[DFT (r2SCAN)] MgAlIn2 (space group I-4m2), -3% biaxial strain in the (001) plane (remark: without LO-TO splitting): highest Γ-point phonon frequency = 217 cm⁻¹
[MACE-MPA-0 (machine-learned potential)] BaSrLaRuO6 (space group R3) (remark: not the ground state; without LO-TO splitting): highest Γ-point phonon frequency = 695 cm⁻¹
[r2SCAN+rVV10] TiSTe (space group P-3m1) (remark: without LO-TO splitting): highest Γ-point phonon frequency = 359 cm⁻¹
[DFT (r2SCAN)] Hg3Mg3Se5Te (space group P3m1) (remark: without LO-TO splitting): highest Γ-point phonon frequency = 301 cm⁻¹